First-principles data

wurtzite AlN alloyed with Mg and Zr at 8.33% and 8.33% of the cation sites, respectively, (0001) film, equibiaxial strain +1%, one SQS realization (Al40Mg4Zr4N48), lowest unconstrained path found for polarization switching in 48 f.u. by HSE06 on r²SCAN+rVV10 geometries -> calculated band gap (at the transition state) 3.49 eV
cubic gallium(III) arsenide, Ga antisite on the As site complexed with substitutional N on the As site, charge 0, Cs symmetry, local vibrational mode: the 3rd highest of 3 by r2SCAN (remark: the ground state's spin is unsure; a nearby empty level may soften the modes too much; another spin is lower in r2SCAN) -> harmonic wavenumber 450 cm-1, harmonic wavenumber (64-site cell, one k-point) 458 cm-1, harmonic wavenumber (¹⁵N in place of ¹⁴N at the defect's N) 436 cm-1